In2Al5Sb7 [Imm2], Sn_{Sb} center (site 1 of 4), 1 in 14 | DFT-HSE06 (remark: doubtful: the cell isn't fully relaxed) | calculated widest gap near the Fermi level 0.778 eV | calculated gap between filled and empty levels 0.000 eV